DFT results

FrO₈Se₂Tl [R-3] / DFT-r2SCAN / francium electric field gradient (V_zz): 14.9 ×10²¹ V/m² / asymmetry parameter of the electric field gradient at Fr: 0.00 / thallium electric field gradient (V_zz): -3.52 ×10²¹ V/m² / asymmetry parameter of the electric field gradient at Tl: 0.00 / selenium electric field gradient (V_zz): -5.53 ×10²¹ V/m² / asymmetry parameter of the electric field gradient at Se: 0.00
L12 NaPb₃ / DFT-r2SCAN / sodium electric field gradient (V_zz): 0.00 ×10²¹ V/m² / lead electric field gradient (V_zz): 10.1 ×10²¹ V/m² / asymmetry parameter of the electric field gradient at Pb: 0.00